Relaxed structures from a DFT study of Cr at the coincidence interface of Mo(001) with TiN(001)

They can include metastable forms and reference structures, such as a clean host or a free molecule. Learned potentials proposed many of the starting structures, and made any amorphous part.

A periodic cell (1 Cr and 127 Mo atoms, net moment 0.5 μB), relaxed in r2SCAN:
128
Lattice="12.6031 0 0 0 12.6031 0 0 0 12.6031" pbc="T T T"
Cr 0 0.001 -0.001
Mo 3.128 0.001 -0.001
Mo 6.301 0.001 0
Mo 9.474 0 0
Mo 0 3.129 -0.001
Mo 3.147 3.147 -0.001
Mo 9.456 3.147 0
Mo 6.301 3.15 0
Mo 0 6.302 0
Mo 3.15 6.302 -0.001
Mo 6.301 6.302 0
Mo 9.453 6.302 0
Mo -0.001 9.475 0
Mo 3.146 9.457 0
Mo 6.301 9.454 0
Mo 9.456 9.457 0
Mo 1.562 1.563 1.563
Mo 4.722 1.575 1.574
Mo 7.88 1.575 1.574
Mo 11.04 1.564 1.563
Mo 1.574 4.723 1.574
Mo 4.725 4.726 1.575
Mo 7.878 4.726 1.574
Mo 11.029 4.723 1.574
Mo 1.574 7.881 1.574
Mo 4.725 7.878 1.575
Mo 7.878 7.878 1.574
Mo 11.028 7.881 1.574
Mo 1.563 11.041 1.563
Mo 4.723 11.03 1.574
Mo 7.88 11.029 1.574
Mo 11.039 11.04 1.563
Mo -0.001 0 3.128
Mo 3.146 0.001 3.146
Mo 6.301 0.001 3.149
Mo 9.456 0.001 3.146
Mo 0 3.147 3.146
Mo 3.149 3.149 3.148
Mo 9.454 3.15 3.149
Mo 6.301 3.15 3.149
Mo 0 6.302 3.149
Mo 3.149 6.302 3.149
Mo 9.453 6.302 3.15
Mo 0 9.457 3.146
Mo 3.149 9.455 3.148
Mo 6.301 9.454 3.149
Mo 9.454 9.455 3.149
Mo 6.301 6.302 3.151
Mo 1.574 1.575 4.722
Mo 4.725 1.575 4.725
Mo 7.878 1.575 4.725
Mo 11.028 1.575 4.722
Mo 1.574 4.726 4.725
Mo 4.725 4.726 4.725
Mo 7.877 4.726 4.725
Mo 11.028 4.726 4.725
Mo 1.575 7.879 4.725
Mo 4.725 7.878 4.725
Mo 7.877 7.878 4.725
Mo 11.028 7.878 4.725
Mo 1.574 11.029 4.723
Mo 4.725 11.029 4.725
Mo 7.878 11.029 4.725
Mo 11.028 11.029 4.723
Mo 0 0.001 6.301
Mo 3.149 0.001 6.301
Mo 6.301 0.001 6.301
Mo 9.453 0.001 6.301
Mo 0 3.15 6.301
Mo 3.15 3.15 6.301
Mo 6.301 3.152 6.301
Mo 9.453 3.15 6.301
Mo 0 6.302 6.301
Mo 3.151 6.302 6.301
Mo 6.301 6.302 6.301
Mo 9.452 6.302 6.301
Mo 0 9.454 6.301
Mo 3.15 9.454 6.301
Mo 6.301 9.453 6.301
Mo 9.453 9.454 6.301
Mo 1.574 1.575 7.88
Mo 4.725 1.575 7.878
Mo 7.878 1.575 7.878
Mo 11.029 1.575 7.88
Mo 1.575 4.726 7.878
Mo 4.725 4.726 7.877
Mo 7.877 4.726 7.877
Mo 11.028 4.726 7.878
Mo 1.575 7.878 7.878
Mo 4.725 7.878 7.877
Mo 7.877 7.878 7.877
Mo 11.028 7.878 7.878
Mo 1.574 11.029 7.88
Mo 4.725 11.029 7.878
Mo 7.878 11.029 7.878
Mo 11.029 11.029 7.88
Mo 0 0.001 9.474
Mo 3.146 0.001 9.456
Mo 6.301 0.001 9.453
Mo 9.456 0 9.456
Mo 0 3.147 9.456
Mo 3.149 3.149 9.454
Mo 9.454 3.149 9.454
Mo 6.301 3.15 9.453
Mo 0 6.302 9.453
Mo 3.149 6.302 9.453
Mo 6.301 6.302 9.452
Mo 9.453 6.302 9.453
Mo 0 9.457 9.456
Mo 3.148 9.455 9.454
Mo 6.301 9.454 9.453
Mo 9.454 9.455 9.454
Mo 1.563 1.564 11.039
Mo 4.723 1.575 11.029
Mo 7.88 1.575 11.029
Mo 11.04 1.563 11.04
Mo 1.574 4.724 11.028
Mo 4.725 4.726 11.028
Mo 7.878 4.726 11.028
Mo 11.028 4.723 11.028
Mo 1.574 7.881 11.028
Mo 4.725 7.878 11.028
Mo 7.878 7.878 11.028
Mo 11.029 7.881 11.028
Mo 1.563 11.04 11.04
Mo 4.723 11.029 11.028
Mo 7.88 11.029 11.028
Mo 11.04 11.041 11.04

A periodic cell (1 Cr and 128 Mo atoms), relaxed in r2SCAN:
129
Lattice="12.6031 0 0 0 12.6031 0 0 0 12.6031" pbc="T T T"
Mo 9.444 0.003 0
Mo 6.28 3.141 0.001
Mo 9.436 3.153 0.001
Mo 12.586 3.163 0.008
Mo 3.142 6.303 0
Mo 9.447 6.301 0
Mo 12.596 6.311 0.002
Mo 0.006 9.468 0.002
Mo 6.375 12.6 -0.001
Cr 2.272 0.869 0.281
Mo 4.685 1.579 1.566
Mo 7.855 1.579 1.578
Mo 10.972 1.595 1.596
Mo 4.72 4.741 1.583
Mo 7.86 4.725 1.575
Mo 1.551 4.775 1.594
Mo 10.998 4.753 1.572
Mo 1.568 7.894 1.578
Mo 4.728 7.854 1.581
Mo 7.879 7.87 1.574
Mo 11.024 7.89 1.575
Mo 7.894 11.02 1.581
Mo 11.008 11.028 1.584
Mo 1.568 11.066 1.566
Mo 4.831 10.917 1.69
Mo 1.331 1.814 1.945
Mo 3.145 0.003 3.118
Mo 6.282 3.148 3.148
Mo 12.6 9.467 3.149
Mo 6.304 0.008 3.156
Mo 9.43 0.004 3.155
Mo 3.163 3.21 3.201
Mo 9.411 3.164 3.161
Mo 12.484 3.264 3.25
Mo 3.141 6.319 3.155
Mo 6.295 6.294 3.152
Mo 9.438 6.31 3.152
Mo 12.585 6.337 3.161
Mo 3.138 9.445 3.156
Mo 6.319 9.429 3.175
Mo 9.454 9.453 3.153
Mo 12.54 12.586 3.203
Mo 4.709 1.573 4.721
Mo 7.856 1.581 4.725
Mo 4.722 4.732 4.731
Mo 7.858 4.73 4.728
Mo 10.991 4.758 4.747
Mo 1.565 7.893 4.726
Mo 4.718 7.875 4.727
Mo 7.874 7.874 4.722
Mo 11.019 7.89 4.728
Mo 1.571 11.039 4.721
Mo 4.719 11.029 4.728
Mo 7.872 11.03 4.727
Mo 11.015 11.028 4.732
Mo 1.56 1.585 4.783
Mo 10.99 1.586 4.753
Mo 1.562 4.759 4.752
Mo 3.144 0.001 6.291
Mo 6.293 -0.001 6.289
Mo 9.44 0.002 6.303
Mo 12.589 0.002 6.308
Mo 6.288 3.147 6.301
Mo 3.145 3.16 6.307
Mo 9.427 3.153 6.308
Mo 12.58 3.169 6.318
Mo 3.144 6.308 6.302
Mo 6.292 6.293 6.297
Mo 9.441 6.307 6.308
Mo 12.596 6.321 6.309
Mo 6.304 9.444 6.292
Mo 3.146 9.455 6.29
Mo 9.456 9.455 6.298
Mo 12.602 9.462 6.302
Mo 1.564 1.581 7.845
Mo 4.729 11.02 7.832
Mo 4.719 1.572 7.869
Mo 7.866 1.578 7.873
Mo 11.01 1.581 7.874
Mo 1.564 4.739 7.874
Mo 4.721 4.725 7.875
Mo 7.867 4.723 7.878
Mo 11.009 4.74 7.883
Mo 1.566 7.883 7.874
Mo 4.722 7.862 7.86
Mo 7.886 7.861 7.867
Mo 11.026 7.882 7.878
Mo 1.572 11.031 7.869
Mo 7.887 11.024 7.858
Mo 11.023 11.028 7.875
Mo 6.329 0.001 9.416
Mo 9.448 0 9.449
Mo 3.154 3.177 9.422
Mo 12.564 3.184 9.421
Mo 3.145 6.299 9.448
Mo 6.305 6.28 9.443
Mo 3.144 9.418 9.416
Mo 6.358 9.39 9.392
Mo 9.467 9.443 9.443
Mo 3.153 12.593 9.43
Mo 12.571 12.594 9.423
Mo 6.286 3.141 9.455
Mo 9.433 3.153 9.451
Mo 9.45 6.298 9.455
Mo 12.595 6.315 9.453
Mo 0.003 9.463 9.456
Mo 1.482 1.663 10.832
Mo 4.901 10.845 10.801
Mo 4.703 1.573 11.017
Mo 7.869 1.575 11.022
Mo 11 1.587 11.018
Mo 1.557 4.748 11.018
Mo 4.721 4.727 11.023
Mo 7.867 4.717 11.029
Mo 11.02 4.728 11.034
Mo 4.733 7.836 11.014
Mo 1.57 7.88 11.023
Mo 7.891 7.857 11.028
Mo 11.031 7.881 11.029
Mo 1.575 11.043 11.018
Mo 7.914 11.014 11.013
Mo 11.024 11.026 11.023
Mo 3.687 12.067 12.394
Mo 12.511 0.008 12.601
Mo 3.138 3.235 12.6
Mo 6.296 6.287 12.601
Mo 3.149 9.374 12.602
Mo 6.335 9.412 12.598
Mo 9.462 9.451 12.601

A periodic cell (1 Cr, 73 Mo, 36 N and 36 Ti atoms, net moment 1.7 μB), relaxed in r2SCAN with the first 26 atoms held:
146
Lattice="6.3013 6.3013 0 -6.3013 6.3013 0 -0.3913 -0.3913 23.6406" pbc="T T T"
Ti 0.128 2.231 19.224
N -2.032 6.373 19.151
Ti 2.118 4.221 19.257
N -4.114 4.291 19.339
Ti 0.077 6.375 19.267
Ti -2.03 8.482 19.267
Ti 2.101 8.51 19.252
Ti 0.106 10.506 19.252
Ti -2.035 4.213 19.351
N 0.045 4.298 19.352
N 4.235 4.281 19.358
N 2.178 6.338 19.358
Ti -4.191 6.37 19.351
Ti 4.269 6.372 19.354
N 0.043 8.448 19.354
N -4.107 8.45 19.352
N 0.029 0.049 19.465
N -2.054 2.132 19.465
Mo -3.588 4.816 21.495
Mo -0.289 4.812 21.5
Mo 2.977 5.08 21.509
Mo -3.592 8.115 21.5
Mo -0.277 8.128 21.508
Mo -0.518 1.585 21.584
Mo 3.044 7.966 21.555
Mo -0.438 11.449 21.555
Mo 0.068 2.171 0.994
Mo -3.088 5.318 0.983
Mo 0.055 5.321 0.975
Mo 3.195 5.298 0.985
Mo -3.082 8.459 0.978
Mo 0.048 8.453 0.975
Mo 3.191 8.469 0.998
Mo 0.065 11.597 0.998
Mo -1.52 3.744 2.532
Mo 1.634 3.737 2.524
Mo -4.662 6.884 2.532
Mo -1.518 6.886 2.513
Mo 1.625 6.883 2.53
Mo -1.52 10.029 2.53
Mo 1.631 10.035 2.539
Mo 4.781 6.884 2.579
Mo 0.058 2.162 4.123
Mo -3.094 5.31 4.146
Mo 0.056 5.319 4.135
Mo 3.205 5.308 4.146
Mo -3.086 8.461 4.136
Mo 0.055 8.46 4.141
Mo 3.198 8.462 4.144
Mo 0.057 11.603 4.144
Mo -1.528 3.745 5.678
Mo 1.643 3.746 5.676
Mo -4.661 6.876 5.677
Mo -1.521 6.884 5.701
Mo 1.636 6.883 5.704
Mo 4.77 6.874 5.694
Mo -1.522 10.041 5.704
Mo 1.634 10.038 5.707
Mo 0.058 2.161 7.194
Mo -3.092 5.311 7.312
Mo 3.208 5.308 7.309
Mo 0.057 5.352 7.292
Mo -3.052 8.461 7.291
Mo 0.055 8.459 7.26
Mo 3.167 8.461 7.29
Mo 0.058 11.572 7.291
Mo -1.395 3.615 8.742
Mo 1.514 3.616 8.742
Mo -4.788 7.007 8.74
Mo 4.905 7.008 8.746
Mo -1.573 6.832 8.892
Mo 1.688 6.829 8.888
Mo -1.574 10.092 8.89
Mo 1.691 10.093 8.887
Cr 0.062 8.463 9.978
Mo 0.058 2.156 10.553
Mo 0.063 5.71 10.638
Mo -2.702 8.465 10.633
Mo 2.811 8.46 10.636
Mo 0.059 11.217 10.635
Mo -2.177 4.389 10.992
Mo 2.289 4.395 10.994
Mo -4.015 6.228 10.993
Mo 4.129 6.231 11
Ti 0.061 8.464 12.468
N 0.059 6.361 12.806
N -2.044 8.463 12.803
N 2.161 8.46 12.819
N 0.057 10.565 12.819
N 0.056 2.158 12.886
Ti 0.057 0.117 12.974
Ti -1.986 2.16 12.975
Ti 2.101 2.163 12.978
Ti -4.2 4.203 13.003
Ti 0.06 4.203 12.977
N -2.044 4.263 13.015
N 2.161 4.264 13.025
N -4.142 6.36 13.016
Ti -1.985 6.419 12.989
Ti 2.104 6.419 13.003
N 4.258 6.361 13.029
Ti -1.986 10.508 13.001
Ti -2.04 4.256 15.043
Ti -4.148 6.363 15.043
N -2.045 6.36 15.036
Ti 0.06 6.393 15.038
Ti -2.011 8.465 15.038
N 0.06 8.464 15.037
N -2.055 2.161 15.084
Ti 0.058 2.162 15.119
N -4.14 4.264 15.065
N 0.057 4.275 15.072
Ti 2.155 4.257 15.062
N 4.259 4.265 15.066
N -6.243 6.35 15.084
N 2.162 6.363 15.066
Ti 4.264 6.366 15.062
N -4.129 8.46 15.071
Ti 2.128 8.464 15.064
Ti 0.058 10.532 15.063
Ti 0.041 0.057 17.243
Ti -2.046 2.144 17.243
N 0.056 2.16 17.189
N -2.044 4.25 17.204
Ti -4.126 4.279 17.175
Ti 0.039 4.282 17.194
N 2.159 4.262 17.182
Ti 4.26 4.287 17.195
N -4.155 6.361 17.204
Ti -2.049 6.356 17.182
N 0.065 6.365 17.177
Ti 2.183 6.363 17.194
N 4.262 6.366 17.224
Ti -4.123 8.443 17.194
N -2.04 8.471 17.177
Ti 0.046 8.45 17.201
N 2.159 8.464 17.18
N 0.059 10.563 17.18
Mo -1.913 6.493 22.949
Mo 1.241 3.345 22.992
Mo -1.909 3.367 23.03
Mo -5.039 6.496 23.029
Mo 1.222 6.498 22.99
Mo -1.907 9.628 22.991
Mo 1.232 9.637 23.001
Mo 4.384 6.488 23.178

A periodic cell (1 Cr, 73 Mo, 36 N and 36 Ti atoms), relaxed in r2SCAN with the first 26 atoms held:
146
Lattice="6.3013 6.3013 0 -6.3013 6.3013 0 -0.3913 -0.3913 23.6406" pbc="T T T"
Ti 0.128 2.231 19.224
N -2.032 6.373 19.151
Ti 2.118 4.221 19.257
N -4.114 4.291 19.339
Ti 0.077 6.375 19.267
Ti -2.03 8.482 19.267
Ti 2.101 8.51 19.252
Ti 0.106 10.506 19.252
Ti -2.035 4.213 19.351
N 0.045 4.298 19.352
N 4.235 4.281 19.358
N 2.178 6.338 19.358
Ti -4.191 6.37 19.351
Ti 4.269 6.372 19.354
N 0.043 8.448 19.354
N -4.107 8.45 19.352
N 0.029 0.049 19.465
N -2.054 2.132 19.465
Mo -3.588 4.816 21.495
Mo -0.289 4.812 21.5
Mo 2.977 5.08 21.509
Mo -3.592 8.115 21.5
Mo -0.277 8.128 21.508
Mo -0.518 1.585 21.584
Mo 3.044 7.966 21.555
Mo -0.438 11.449 21.555
Mo 0.074 2.165 1
Mo -3.082 5.313 0.986
Mo 0.062 5.316 0.98
Mo 3.201 5.291 0.988
Mo 0.054 8.448 0.98
Mo -3.075 8.453 0.982
Mo 3.197 8.463 1.003
Mo 0.07 11.591 1.003
Mo -1.511 3.736 2.538
Mo 1.642 3.728 2.531
Mo -4.653 6.875 2.541
Mo -1.51 6.879 2.52
Mo 1.633 6.875 2.538
Mo -1.512 10.022 2.54
Mo 1.639 10.027 2.547
Mo 4.79 6.876 2.586
Mo 0.071 2.151 4.136
Mo -3.083 5.3 4.148
Mo 0.068 5.308 4.141
Mo 3.217 5.297 4.15
Mo -3.075 8.45 4.145
Mo 0.066 8.451 4.15
Mo 3.211 8.451 4.15
Mo 0.068 11.593 4.153
Mo -1.51 3.728 5.685
Mo 1.654 3.729 5.687
Mo -4.651 6.865 5.695
Mo -1.508 6.871 5.71
Mo 1.65 6.87 5.712
Mo 4.789 6.862 5.705
Mo -1.51 10.03 5.723
Mo 1.646 10.026 5.715
Mo 0.084 2.135 7.221
Mo -3.075 5.295 7.306
Mo 0.072 5.331 7.301
Mo 3.224 5.293 7.31
Mo -3.045 8.441 7.312
Mo 0.068 8.446 7.268
Mo 3.189 8.448 7.299
Mo 0.08 11.565 7.314
Mo -1.39 3.613 8.755
Mo 1.528 3.596 8.752
Mo -4.735 6.956 8.836
Mo 4.924 6.994 8.756
Mo -1.592 6.789 8.887
Mo 1.734 6.784 8.89
Mo -1.599 10.117 8.926
Mo 1.737 10.115 8.881
Mo 0.065 8.466 9.989
Mo 0.086 2.127 10.566
Mo 0.053 5.66 10.623
Mo -2.79 8.399 10.62
Mo 2.869 8.469 10.616
Mo 0.127 11.308 10.623
Mo 2.292 4.387 11.001
Mo -2.26 4.472 10.975
Mo 4.138 6.225 11.006
Cr -4.047 6.258 11.093
Ti 0.06 8.462 12.566
N 0.052 6.352 12.818
N -2.064 8.463 12.807
N 2.169 8.467 12.831
N 0.056 10.583 12.825
N 0.047 2.165 12.885
Ti 0.054 0.119 12.975
Ti -2 2.174 12.969
Ti 2.097 2.166 12.977
Ti -4.211 4.215 12.984
Ti 0.046 4.214 12.973
N -2.058 4.276 12.995
N 2.156 4.265 13.024
N -4.147 6.365 12.985
Ti -1.998 6.429 12.972
Ti 2.098 6.425 12.993
N 4.256 6.365 13.028
Ti -1.981 10.503 12.986
Ti -2.047 4.262 15.034
Ti -4.152 6.367 15.026
N -2.049 6.365 15.028
Ti 0.056 6.39 15.039
Ti -2.02 8.468 15.038
N 0.056 8.467 15.018
N 0.055 0.054 15.083
N -2.058 2.165 15.079
Ti 0.053 2.167 15.117
N -4.145 4.268 15.057
N 0.051 4.278 15.067
Ti 2.151 4.26 15.057
N 4.257 4.268 15.061
N 2.158 6.367 15.062
Ti 4.26 6.369 15.057
N -4.135 8.463 15.07
Ti 2.13 8.468 15.066
Ti 0.055 10.54 15.064
Ti 0.04 0.059 17.24
Ti -2.048 2.146 17.24
N 0.054 2.162 17.187
Ti -4.127 4.282 17.176
N -2.047 4.253 17.201
Ti 0.036 4.284 17.191
N 2.157 4.264 17.182
Ti 4.259 4.289 17.195
N -4.157 6.362 17.2
Ti -2.052 6.356 17.182
N 0.063 6.367 17.176
Ti 2.182 6.365 17.194
N 4.261 6.368 17.223
Ti -4.125 8.444 17.192
N -2.042 8.472 17.175
Ti 0.043 8.452 17.193
N 2.157 8.465 17.179
N 0.057 10.565 17.178
Mo 1.244 3.342 22.996
Mo -1.906 3.365 23.032
Mo -5.036 6.493 23.032
Mo -1.91 6.49 22.953
Mo 1.225 6.495 22.994
Mo -1.904 9.625 22.995
Mo 1.236 9.633 23.006
Mo 4.387 6.484 23.181

A periodic cell (1 Cr, 73 Mo, 36 N and 36 Ti atoms), relaxed in r2SCAN with the first 26 atoms held:
146
Lattice="6.3013 6.3013 0 -6.3013 6.3013 0 -0.3913 -0.3913 23.6406" pbc="T T T"
Ti 0.128 2.231 19.224
N -2.032 6.373 19.151
Ti 2.118 4.221 19.257
N -4.114 4.291 19.339
Ti 0.077 6.375 19.267
Ti -2.03 8.482 19.267
Ti 2.101 8.51 19.252
Ti 0.106 10.506 19.252
Ti -2.035 4.213 19.351
N 0.045 4.298 19.352
N 4.235 4.281 19.358
N 2.178 6.338 19.358
Ti -4.191 6.37 19.351
Ti 4.269 6.372 19.354
N 0.043 8.448 19.354
N -4.107 8.45 19.352
N 0.029 0.049 19.465
N -2.054 2.132 19.465
Mo -3.588 4.816 21.495
Mo -0.289 4.812 21.5
Mo 2.977 5.08 21.509
Mo -3.592 8.115 21.5
Mo -0.277 8.128 21.508
Mo -0.518 1.585 21.584
Mo 3.044 7.966 21.555
Mo -0.438 11.449 21.555
Mo 0.074 2.178 0.999
Mo -3.081 5.324 0.986
Mo 0.061 5.327 0.981
Mo 3.2 5.303 0.988
Mo -3.076 8.465 0.983
Mo 0.055 8.459 0.981
Mo 3.197 8.475 1.003
Mo 0.071 11.603 1.003
Mo 1.642 3.745 2.534
Mo -1.511 3.753 2.539
Mo -4.653 6.893 2.538
Mo -1.51 6.894 2.523
Mo 1.633 6.892 2.538
Mo -1.512 10.037 2.538
Mo 1.64 10.044 2.547
Mo 4.79 6.893 2.586
Mo 0.071 2.175 4.135
Mo -3.083 5.322 4.149
Mo 0.067 5.331 4.144
Mo 3.216 5.32 4.148
Mo -3.076 8.473 4.145
Mo 3.211 8.474 4.15
Mo 0.068 11.616 4.15
Mo 0.066 8.471 4.15
Mo -1.51 3.757 5.689
Mo 1.654 3.758 5.695
Mo -4.65 6.894 5.688
Mo -1.51 6.895 5.72
Mo 1.649 6.897 5.712
Mo 4.788 6.893 5.701
Mo -1.508 10.054 5.713
Mo 1.647 10.053 5.715
Mo 0.085 2.189 7.221
Mo -3.076 5.328 7.313
Mo 3.224 5.326 7.302
Mo 0.079 5.361 7.314
Mo -3.044 8.484 7.313
Mo 0.069 8.474 7.268
Mo 3.189 8.476 7.299
Mo 0.072 11.595 7.3
Mo -1.374 3.632 8.752
Mo 1.566 3.669 8.839
Mo -4.773 7.029 8.75
Mo 4.908 7.012 8.759
Mo -1.596 6.81 8.927
Mo 1.734 6.809 8.884
Mo -1.595 10.138 8.886
Mo 1.738 10.14 8.888
Mo 0.067 8.469 9.989
Mo 0.085 2.185 10.565
Mo 0.128 5.624 10.628
Mo -2.789 8.531 10.621
Mo 2.867 8.452 10.618
Mo 0.051 11.273 10.616
Mo -2.167 4.395 10.998
Mo 4.044 6.147 10.984
Mo -4.01 6.237 10.999
Cr 2.259 4.365 11.094
Ti 0.061 8.464 12.566
N 0.058 6.341 12.811
N -2.063 8.462 12.808
N 2.17 8.454 12.832
N 0.05 10.573 12.832
N 0.047 2.149 12.884
Ti 0.043 0.103 12.969
Ti -2 2.146 12.97
Ti 2.097 2.16 12.978
Ti -4.207 4.197 12.993
Ti 0.057 4.199 12.978
N -2.046 4.258 13.015
N 2.155 4.258 12.994
N 4.244 6.346 13.009
N -4.147 6.359 13.015
Ti -1.98 6.424 12.976
Ti 2.095 6.406 12.985
Ti -1.998 10.497 12.983
Ti -2.043 4.253 15.039
Ti 2.15 4.252 15.046
Ti -4.152 6.359 15.039
N -2.047 6.358 15.031
Ti 0.057 6.384 15.038
Ti -2.019 8.462 15.038
N 0.056 8.46 15.018
N -2.059 2.155 15.079
Ti 0.052 2.156 15.117
N -4.145 4.26 15.061
N 0.053 4.269 15.071
N 4.255 4.26 15.058
N -6.248 6.346 15.08
N 2.157 6.358 15.058
Ti 4.257 6.359 15.055
N -4.135 8.457 15.07
Ti 2.13 8.46 15.066
Ti 0.054 10.534 15.065
Ti 0.038 0.055 17.239
Ti -2.049 2.14 17.239
N 0.054 2.158 17.187
N -2.046 4.248 17.204
Ti -4.127 4.277 17.176
Ti 0.037 4.281 17.192
N 2.157 4.26 17.178
Ti 4.258 4.287 17.195
N -4.157 6.359 17.204
Ti -2.051 6.354 17.183
N 0.064 6.363 17.175
Ti 2.183 6.361 17.194
N 4.26 6.364 17.221
Ti -4.125 8.441 17.192
Ti 0.044 8.448 17.194
N -2.042 8.469 17.175
N 2.157 8.461 17.179
N 0.057 10.561 17.179
Mo 1.245 3.348 22.997
Mo -1.906 3.37 23.032
Mo -5.036 6.499 23.031
Mo -1.909 6.496 22.954
Mo 1.225 6.501 22.994
Mo -1.904 9.631 22.994
Mo 1.235 9.639 23.007
Mo 4.387 6.491 23.182

A periodic cell (1 Cr, 73 Mo, 36 N and 36 Ti atoms), relaxed in r2SCAN with the first 26 atoms held:
146
Lattice="6.3013 6.3013 0 -6.3013 6.3013 0 -0.3913 -0.3913 23.6406" pbc="T T T"
Ti 0.128 2.231 19.224
N -2.032 6.373 19.151
Ti 2.118 4.221 19.257
N -4.114 4.291 19.339
Ti 0.077 6.375 19.267
Ti -2.03 8.482 19.267
Ti 2.101 8.51 19.252
Ti 0.106 10.506 19.252
Ti -2.035 4.213 19.351
N 0.045 4.298 19.352
N 4.235 4.281 19.358
N 2.178 6.338 19.358
Ti -4.191 6.37 19.351
Ti 4.269 6.372 19.354
N 0.043 8.448 19.354
N -4.107 8.45 19.352
N 0.029 0.049 19.465
N -2.054 2.132 19.465
Mo -3.588 4.816 21.495
Mo -0.289 4.812 21.5
Mo 2.977 5.08 21.509
Mo -3.592 8.115 21.5
Mo -0.277 8.128 21.508
Mo -0.518 1.585 21.584
Mo 3.044 7.966 21.555
Mo -0.438 11.449 21.555
Mo 0.062 2.165 1
Mo -3.093 5.312 0.986
Mo 0.049 5.316 0.98
Mo 3.19 5.293 0.987
Mo 0.043 8.448 0.98
Mo -3.087 8.454 0.982
Mo 3.186 8.463 1.004
Mo 0.059 11.591 1.003
Mo -1.528 3.736 2.539
Mo 1.626 3.729 2.53
Mo -4.67 6.876 2.539
Mo -1.526 6.878 2.521
Mo 1.617 6.877 2.537
Mo -1.528 10.022 2.538
Mo 1.623 10.028 2.55
Mo 4.773 6.876 2.589
Mo 0.046 2.151 4.135
Mo -3.105 5.3 4.149
Mo 0.045 5.309 4.141
Mo 3.195 5.299 4.148
Mo -3.098 8.451 4.142
Mo 0.046 8.452 4.15
Mo 3.189 8.451 4.153
Mo 0.046 11.594 4.153
Mo -1.539 3.728 5.689
Mo 1.626 3.73 5.683
Mo -4.679 6.865 5.687
Mo -1.535 6.871 5.71
Mo 1.623 6.872 5.711
Mo 4.76 6.864 5.712
Mo -1.533 10.028 5.713
Mo 1.624 10.029 5.725
Mo 0.031 2.136 7.221
Mo -3.107 5.297 7.313
Mo 0.044 5.332 7.3
Mo 3.192 5.293 7.302
Mo -3.074 8.449 7.299
Mo 0.042 8.447 7.268
Mo 3.16 8.441 7.312
Mo 0.037 11.566 7.314
Mo -1.408 3.597 8.752
Mo 1.509 3.613 8.755
Mo -4.808 6.995 8.75
Mo 4.852 6.956 8.841
Mo -1.617 6.789 8.894
Mo 1.709 6.784 8.882
Mo -1.62 10.113 8.886
Mo 1.718 10.121 8.922
Mo 0.064 8.466 9.988
Mo 0.027 2.128 10.566
Mo 0.072 5.664 10.626
Mo 2.904 8.393 10.621
Mo -2.752 8.473 10.617
Mo -0.01 11.31 10.62
Mo -2.179 4.381 10.998
Mo 2.373 4.48 10.978
Mo -4.023 6.224 10.998
Cr 4.162 6.261 11.101
Ti 0.059 8.461 12.562
N 0.065 6.352 12.819
N -2.052 8.469 12.815
N 2.18 8.46 12.824
N 0.057 10.583 12.825
N 0.063 2.165 12.884
Ti 0.06 0.119 12.974
Ti -1.984 2.163 12.974
Ti 2.113 2.177 12.972
Ti -4.206 4.197 12.986
Ti 0.074 4.214 12.972
N -2.04 4.264 13.015
N 2.175 4.277 13.005
N -4.141 6.364 13.015
Ti -1.98 6.425 12.981
Ti 2.118 6.428 12.985
N 4.263 6.366 12.998
Ti -1.975 10.52 12.983
Ti -2.037 4.259 15.039
Ti -4.145 6.365 15.038
N -2.041 6.364 15.032
Ti 0.065 6.389 15.039
Ti 4.268 6.369 15.046
Ti -2.014 8.47 15.039
N 0.063 8.467 15.02
N -2.049 2.163 15.082
Ti 0.064 2.167 15.116
N -4.138 4.266 15.06
N 0.062 4.278 15.067
Ti 2.161 4.263 15.054
N 4.265 4.269 15.058
N -6.241 6.355 15.083
N 2.167 6.367 15.058
N -4.126 8.465 15.066
Ti 2.136 8.467 15.064
Ti 0.061 10.54 15.064
Ti 0.043 0.059 17.241
Ti -2.045 2.145 17.241
N 0.058 2.162 17.187
Ti -4.124 4.281 17.177
N -2.042 4.251 17.204
Ti 0.042 4.284 17.191
N 2.162 4.265 17.179
Ti 4.261 4.29 17.195
N -4.153 6.363 17.204
Ti -2.048 6.357 17.182
N 0.067 6.367 17.176
Ti 2.186 6.364 17.194
N 4.264 6.368 17.219
Ti -4.121 8.446 17.19
N -2.038 8.472 17.176
Ti 0.048 8.452 17.194
N 2.161 8.465 17.178
N 0.06 10.565 17.178
Mo 1.238 3.342 22.996
Mo -1.912 3.365 23.033
Mo -5.041 6.493 23.032
Mo -1.916 6.49 22.953
Mo 1.219 6.495 22.993
Mo -1.91 9.625 22.994
Mo 1.229 9.634 23.006
Mo 4.381 6.485 23.182
